Compound  Space group  Case  Theory  Local moment on the solute [μB]  Change in the total moment from the defect [μB]
hcp Co  #194  Sn_Co-Vac_Co associate, lowest-energy structure on the migration pathway  PBEsol  -0.1  -5.2
Ag  Fm-3m  Ta on Ag's site  PBEsol  0.0  0.0
bcc Fe  -  vanadium at a substitutional site  RPBE  -1.3  -3.2